At the r2SCAN ΔSCF on r2SCAN+rVV10 geometries level, an O atom (in a molecule with no bond to the surface; bonded to S; accepting 2 H bonds from O) of intact adsorbed MeSO3H on hydroxylated α-cristobalite SiO2(101) (single silanols, 4.9 OH/nm²) (coverage 0.61 per nm²) (remark: not checked against measurements) shows a core-level O 1s binding-energy shift (relative to O bonded to S in gaseous MeSO3H) of -0.50 eV, an initial-state part of the O 1s shift (relative to O bonded to S in gaseous MeSO3H) of 0.45 eV and a final-state (screening) part of the O 1s shift (relative to O bonded to S in gaseous MeSO3H) of -0.95 eV. At the HSE06 ΔSCF on r2SCAN geometries level, an O atom (neighbours Zn at 1.91 Å (which has 4 O), Zn at 1.92 Å (4 O), In at 2.19 Å (4 O), Zn at 2.25 Å (4 O); 2.25 Å from the defect) at an O vacancy holding one H (charge +1; as H on metal; the missing O was bonded to 1 In, 1 Ga and 1 Zn; nearest metals Ga at 1.8 Å, In at 2.1 Å, Zn at 2.5 Å, Ga at 2.8 Å and Zn at 3.4 Å) in amorphous 1:2:1 indium-gallium-zinc oxide (remark: not checked against measurements; a learned potential made the glass; without the cell's charged background, about 0.2 eV higher per unit of positive charge) shows a core-level O 1s binding-energy shift (relative to its element's mean in the defect-free film) of -0.14 eV. At the HSE06 ΔSCF level, an O atom (bonded to 3 Al at 1.73 to 1.96 Å; 5.4 Å into the amorphous Al2O3 from the interface) in a stack of amorphous Al2O3 on amorphous InGaZn4O7 (remark: atoms' shifts narrowly missed their lab check; one small model of the interface; includes this model's interface dipole) shows a core-level O 1s binding-energy shift (relative to the mean line inside the amorphous InGaZn4O7) of 0.57 eV. At the PBEsol ΔSCF on HSE06 geometries level, an O atom (bonded to 1 Ga at 1.88 Å, 2 Zn at 1.95 to 2.05 Å and 1 In at 2.31 Å; 5.3 Å from the defect's centre; 6.9 Å into the amorphous In3GaZn2O8 from the interface) at an O vacancy with added 2 F (charge 0; 6.6 Å into the amorphous In3GaZn2O8 from the interface) in a stack of a-Al2O3/a-In3GaZn2O8 stack (remark: atoms' shifts narrowly missed their lab check; one small model of the interface; includes a wider rearrangement of the stack) shows a core-level O 1s binding-energy shift (relative to the same atom without the defect) of 0.65 eV, an initial-state part of the O 1s shift (relative to the same atom without the defect) of 0.81 eV and a final-state (screening) part of the O 1s shift (relative to the same atom without the defect) of -0.16 eV. At the HSE06 ΔSCF on r2SCAN geometries level, an O atom (neighbours Ga at 1.87 Å (which has 4 O), Zn at 1.95 Å (4 O), Zn at 2.03 Å (5 O), Zn at 2.20 Å (5 O); 3.74 Å from the defect) at an O vacancy (charge +2; the missing O was bonded to 1 In, 1 Ga and 1 Zn; nearest metals Ga at 1.9 Å, In at 2.1 Å, Zn at 2.3 Å, Zn at 3.2 Å and Zn at 3.3 Å) in amorphous 1:1:4 indium-gallium-zinc oxide (remark: not checked against measurements; a learned potential made the glass; includes a lasting rearrangement of the glass; without the cell's charged background, about 0.2 eV higher per unit of positive charge) shows a core-level O 1s binding-energy shift (relative to its element's mean in the defect-free film) of 0.68 eV. At the PBEsol ΔSCF on HSE06 geometries level, an O atom (bonded to 1 H at 0.99 Å and 3 Hf at 2.13 to 2.67 Å; bonded to the added H; 2.6 Å into the amorphous HfO2 from the interface) at interstitial H (charge +1; 1.7 Å into the amorphous HfO2 from the interface) in a stack of a-HfO2/a-InGaZnO4 stack (remark: atoms' shifts narrowly missed their lab check; one small model of the interface) shows a core-level O 1s binding-energy shift (relative to the same atom without the defect) of 1.49 eV, an initial-state part of the O 1s shift (relative to the same atom without the defect) of 0.90 eV and a final-state (screening) part of the O 1s shift (relative to the same atom without the defect) of 0.59 eV. At the r2SCAN ΔSCF level, the O atom (of those within 4 Å) whose 1s level changes most at an O vacancy holding one H (charge -1; with two electrons trapped on metals) in amorphous 4:1:1 indium-gallium-zinc oxide (remark: not checked against measurements; a learned potential made the glass; without the cell's charged background, about 0.2 eV higher per unit of positive charge; most sites may ionize in a larger cell; some sites aren't minima in HSE06; some sites include a lasting rearrangement of the glass; most sites are probably less stable than at charge +1) shows a core-level O 1s binding-energy shift (relative to its element's mean in the defect-free film, mean over 10 sites) of -0.41 eV, a core-level O 1s binding-energy shift (relative to its element's mean in the defect-free film, lowest of 10 sites) of -0.96 eV and a core-level O 1s binding-energy shift (relative to its element's mean in the defect-free film, highest of 10 sites) of 0.13 eV. According to r2SCAN ΔSCF on HSE06 geometries, an O atom (bonded to 3 Al at 1.76 to 2.08 Å; 5.2 Å into the amorphous Al2O3 from the interface) in a stack of Al2O3 on the In-terminated InAs(001) surface (remark: atoms' shifts narrowly missed their lab check; one small model of the interface) has a core-level O 1s binding-energy shift (relative to the mean line inside the amorphous Al2O3) of -0.82 eV. At the PBEsol ΔSCF on HSE06 geometries level, an O atom (bonded to 2 Si at 1.64 to 1.66 Å and 1 In at 2.43 Å; 5.4 Å from the defect's centre; 3.0 Å into the amorphous SiO2 from the interface) at an O vacancy (charge 0; 1.3 Å into the amorphous InGaZnO4 from the interface) in a stack of a-SiO2/a-InGaZnO4 stack (remark: atoms' shifts narrowly missed their lab check; one small model of the interface; includes a wider rearrangement of the stack; includes this model's interface dipole) shows a core-level O 1s binding-energy shift (relative to the mean line inside the amorphous InGaZnO4 without the defect) of 1.87 eV, an initial-state part of the O 1s shift (relative to the mean line inside the amorphous InGaZnO4 without the defect) of 0.33 eV and a final-state (screening) part of the O 1s shift (relative to the mean line inside the amorphous InGaZnO4 without the defect) of 1.54 eV. According to HSE06 ΔSCF on r2SCAN geometries, an O atom (of a hydroxyl; neighbours Ga at 1.86 Å (which has 4 O), Ga at 1.90 Å (4 O); H at 1.033 Å; 1.03 Å from the defect) at interstitial H (charge +1; as a hydroxyl; nearest metals Ga at 2.3 Å, Ga at 2.3 Å, Zn at 2.5 Å, In at 2.9 Å and In at 3.0 Å) in low-density a-InGaZnO4 (ρ = 5.53 g/cm³) (remark: a learned potential made the glass; includes a lasting rearrangement of the glass; without the cell's charged background, about 0.2 eV higher per unit of positive charge) has a core-level O 1s binding-energy shift (relative to its element's mean in the defect-free film) of 1.37 eV. According to LAK ΔSCF on r2SCAN geometries, an O atom (of a hydroxyl; neighbours Zn at 1.94 Å (which has 4 O), Zn at 2.07 Å (4 O), In at 2.38 Å (6 O); H at 0.973 Å; 0.97 Å from the defect) at interstitial H (charge -1; as a hydroxyl; nearest metals In at 2.4 Å, Zn at 2.5 Å, Zn at 2.6 Å, Zn at 2.8 Å and Zn at 2.9 Å) in amorphous In-Zn oxide (In:Zn = 1:3) (remark: a learned potential made the glass; it may ionize in a larger cell; metals trap two of the electrons, and in HSE06 such forms are almost never as stable as charge +1; includes a lasting rearrangement of the glass; without the cell's charged background, about 0.2 eV higher per unit of positive charge) has a core-level O 1s binding-energy shift (relative to its element's mean in the defect-free film) of 1.40 eV. At the r2SCAN ΔSCF level, an oxygen vacancy (V_O) in HfZrO4 (No. 7) (polar orthorhombic phase, Hf and Zr in alternate (001) planes, charge 0, on the O site with 2 Hf at 2.12 to 2.24 Å and 2 Zr at 2.15 to 2.26 Å, atom: O with 2 Hf at 2.10 to 2.17 Å and 2 Zr at 2.17 to 2.33 Å, 2.4 Å from the defect) (remark: such values missed their lab check) shows a core-level O 1s binding-energy shift (relative to the same site in the perfect crystal) of 0.10 eV, a core-level O 1s binding-energy shift (relative to the mean over O's sites in the perfect crystal) of 0.32 eV, an initial-state part of the O 1s shift (relative to the same site in the perfect crystal) of 0.19 eV and a final-state (screening) part of the O 1s shift (relative to the same site in the perfect crystal) of -0.09 eV. At the PBEsol ΔSCF on r2SCAN+rVV10 geometries level, an O atom (in O3Ru; bonded to Ru, and to 2 Ru of the surface) of the adsorbed product of the step RuO4 → RuO3* + O* on bare Ru(0001) (coverage 0.99 per nm²) (remark: not checked against measurements; the product may have lower forms) shows a core-level O 1s binding-energy shift (relative to O bonded to Ru in gaseous RuO4, after adding the adsorbate-free surface's work function) of -4.03 eV. According to LAK ΔSCF on r2SCAN geometries, an O atom (neighbours Ga at 1.83 Å (which has 4 O), Zn at 1.86 Å (4 O), In at 2.17 Å (6 O); 2.95 Å from the defect) at an O vacancy (charge 0; the missing O was bonded to 2 In and 1 Zn; nearest metals In at 1.6 Å, In at 2.3 Å, Ga at 2.8 Å, Zn at 2.9 Å and Ga at 3.4 Å) in amorphous 3:2:1 indium-gallium-zinc oxide (remark: not checked against measurements; a learned potential made the glass) has a core-level O 1s binding-energy shift (relative to its element's mean in the defect-free film) of 0.00 eV. At the LAK ΔSCF on r2SCAN geometries level, an O atom (neighbours In at 2.08 Å (which has 5 O), In at 2.10 Å (5 O), In at 2.16 Å (5 O)) in amorphous In-Ga-Zn oxide (In:Ga:Zn = 3:1:2) (defect-free, quenched sample 1) (remark: not checked against measurements; a learned potential made the glass) shows a core-level O 1s binding-energy shift (relative to its element's mean in the defect-free film) of -0.26 eV. At the r2SCAN ΔSCF on r2SCAN+rVV10 geometries level, an O atom (in CO; bonded to C) of reacted tricarbonyl(1,3-cyclohexadiene)ruthenium (split into C8H8O2Ru (on Cu) and CO (on Cu)) on adsorbate-free Cu (111) facet (coverage 1.14 per nm²) (remark: not checked against measurements; other products may be lower) shows a core-level O 1s binding-energy shift (relative to O bonded to C in gaseous Ru(chd)(CO)3, after adding the adsorbate-free surface's work function) of -2.93 eV, an initial-state part of the O 1s shift (relative to O bonded to C in gaseous Ru(chd)(CO)3, after adding the adsorbate-free surface's work function) of 0.34 eV and a final-state (screening) part of the O 1s shift (relative to O bonded to C in gaseous Ru(chd)(CO)3, after adding the adsorbate-free surface's work function) of -3.27 eV. According to PBEsol ΔSCF on r2SCAN geometries, a fluorine-for-oxygen substitution (F_O) in bromellite (BeO) (charge +1, atom: O with 4 Be at 1.58 to 1.68 Å, 2.7 Å from the defect) (remark: such values missed their lab check) has a core-level O 1s binding-energy shift (relative to the perfect crystal) of 0.80 eV. According to PBEsol ΔSCF on HSE06 geometries, an O atom (bonded to 3 Hf at 2.00 to 2.08 Å; 2.4 Å from the defect's centre; 5.1 Å into the amorphous HfO2 from the interface) at an O vacancy (charge 0; 5.5 Å into the amorphous HfO2 from the interface) in a stack of amorphous HfO2 on amorphous SiO2 (remark: atoms' shifts narrowly missed their lab check; one small model of the interface) has a core-level O 1s binding-energy shift (relative to the mean line inside the amorphous HfO2 without the defect) of -0.01 eV, an initial-state part of the O 1s shift (relative to the mean line inside the amorphous HfO2 without the defect) of 0.03 eV and a final-state (screening) part of the O 1s shift (relative to the mean line inside the amorphous HfO2 without the defect) of -0.04 eV. At the HSE06 ΔSCF level, an O atom (bonded to 2 Si at 1.61 to 1.65 Å with an angle of 138°; 2.4 Å from the defect's centre; 0.3 Å into the amorphous SiO2 from the interface) at an O vacancy with added H (charge 0; spin moment 1 μB; 1.1 Å into the Si from the interface) in a stack of (001)Si/SiO2 structure (model no. 2) (remark: atoms' shifts narrowly missed their lab check; one small model of the interface; the mean of any spin-split line; the passivant doesn't stay bonded at the defect) shows a core-level O 1s binding-energy shift (relative to the same atom without the defect) of -0.07 eV. According to PBEsol ΔSCF on r2SCAN geometries, a palladium-for-indium substitution (Pd_In) in cubic In2O3 (charge +1, on the In site with 6 O at 2.18 Å, atom: O with 1 Pd at 2.03 Å and 3 In at 2.19 to 2.26 Å, 2.0 Å from the defect) (remark: such values missed their lab check) has a core-level O 1s binding-energy shift (relative to the perfect crystal) of 0.59 eV. According to PBEsol ΔSCF on HSE06 geometries, an O atom (bonded to 2 Si at 1.59 to 1.65 Å with an angle of 136°; 2.7 Å from the defect's centre; 0.6 Å into the amorphous SiO2 from the SiO2/HfO2 interface nearest the channel's upper face) at an O vacancy (charge 0; 2.7 Å into the amorphous SiO2 from the SiO2/HfO2 interface nearest the channel's upper face) in a stack of HfO2/SiO2/(001) Si heterostructure (remark: atoms' shifts narrowly missed their lab check; one small model of the interface) has a core-level O 1s binding-energy shift (relative to the mean line inside the amorphous SiO2 on the channel's upper face without the defect) of -0.20 eV, an initial-state part of the O 1s shift (relative to the mean line inside the amorphous SiO2 on the channel's upper face without the defect) of 0.00 eV and a final-state (screening) part of the O 1s shift (relative to the mean line inside the amorphous SiO2 on the channel's upper face without the defect) of -0.20 eV. According to r2SCAN ΔSCF, an O atom (of a hydroxyl; neighbours In at 2.17 Å (which has 6 O), In at 2.19 Å (6 O), In at 2.24 Å (6 O); H at 1.013 Å; 1.01 Å from the defect) at interstitial H (charge +1; as a hydroxyl; nearest metals In at 2.4 Å, In at 2.6 Å, In at 2.7 Å, In at 2.7 Å and Ga at 2.9 Å) in non-crystalline In-Ga oxide of metal composition In:Ga = 2:1 (remark: a learned potential made the glass; without the cell's charged background, about 0.2 eV higher per unit of positive charge) has a core-level O 1s binding-energy shift (relative to its element's mean in the defect-free film) of 1.31 eV. According to r2SCAN ΔSCF on r2SCAN+rVV10 geometries, an O atom (bonded to C, and to Ga of the surface) of intact adsorbed acetic acid on bare GaN(10-10) (coverage 1.01 per nm²) (remark: not checked against measurements; at best metastable, as a reacted form is lower) has a core-level O 1s binding-energy shift (relative to O bonded to C in gaseous AcOH) of -2.99 eV, an initial-state part of the O 1s shift (relative to O bonded to C in gaseous AcOH) of -0.59 eV and a final-state (screening) part of the O 1s shift (relative to O bonded to C in gaseous AcOH) of -2.40 eV. At the r2SCAN ΔSCF level, an O atom (bonded to 1 Al at 1.84 Å, 1 Hf at 1.95 Å and 1 Ti at 2.07 Å; 1.3 Å outside the electrode's outer plane) in a stack of Ti3AlC(001)/a-HfO2/Ti3AlC(001) MIM structure (remark: atoms' shifts narrowly missed their lab check; one small model of the interface; the stack's own moments are left out; the shift's zero is unsure by a few tenths of an eV) shows a core-level O 1s binding-energy shift (relative to the mean line 3 to 5.5 Å from the metal in the amorphous HfO2) of -0.62 eV.